amorphous InGaZnO₄ with a low mass density of 5.53 g cm⁻³, In atom (neighbours O at 2.07, 2.10, 2.13, 2.21 and 2.23 Å; nearest metal Ga at 3.09 Å), defect-free, quenched sample 4 by r²SCAN ΔSCF (remark: not checked against measurements; a learned potential made the glass) => core-level In 3d binding-energy shift (relative to its element's mean in the defect-free film) -0.06 eV
c-In₂O₃, point defect Hᵢ, charge +1, atom: In with 6 O at 2.08 to 2.68 Å, 3.7 Å from the defect by HSE06 ΔSCF on r²SCAN geometries (remark: such values missed their lab check, which had only other elements) => core-level In 3d binding-energy shift (relative to the same site in the perfect crystal) 0.66 eV, core-level In 3d binding-energy shift (relative to the mean over In's sites in the perfect crystal) 0.67 eV
amorphous In-Ga-Zn-O (In:Ga:Zn = 5:1:3), In atom (neighbours O at 2.11, 2.12, 2.13, 2.15 and 2.29 Å; nearest metal In at 3.18 Å), defect-free, quenched sample 4 by r²SCAN ΔSCF (remark: not checked against measurements; a learned potential made the glass) => core-level In 3d binding-energy shift (relative to its element's mean in the defect-free film) 0.41 eV
amorphous In-Ga-Zn-O (In:Ga:Zn = 2:1:1), In atom (with a share of the trapped electrons; neighbours O at 2.17, 2.21, 2.25 and 2.26 Å; nearest metal Ga at 2.75 Å; 1.69 Å from the defect) at an O vacancy (charge 0; the missing O was bonded to 1 In, 1 Ga and 1 Zn; nearest metals Ga at 1.5 Å, In at 1.7 Å, Zn at 2.0 Å, Ga at 3.1 Å and Zn at 3.5 Å) by LAK ΔSCF on r²SCAN geometries (remark: not checked against measurements; a learned potential made the glass) => core-level In 3d binding-energy shift (relative to its element's mean in the defect-free film) 0.06 eV